Computed values

A surface Mo atom (bonded to 10 Mo, and to 2 C of the adsorbate; 0.1 Å above the adsorbate-free surface's top heavy atom) beside reacted hexafluorobutadiene (split into C4F4 (on Mo) and 2 × F (on Mo)) on pristine molybdenum (110) substrate (θ = 0.89 nm⁻²) was studied in r2SCAN+rVV10 (remark: other products may be lower), where its shortest bond length Mo-Mo equals 2.68 Å, its longest bond length Mo-Mo equals 3.15 Å, its shortest bond length Mo-C (to the adsorbate) equals 2.16 Å and its longest bond length Mo-C (to the adsorbate) equals 2.53 Å.